{"formula": "[Sn(OH)6]2− in water", "case": "singlet state, octahedral geometry", "xc": "ωB97M-V/SMD//B3LYP-D4 with no outer waters", "smallest WBI between Sn and coordinated OH⁻": 0.49, "highest Wiberg bond index (WBI) between Sn and a hydroxide ligand": 0.50}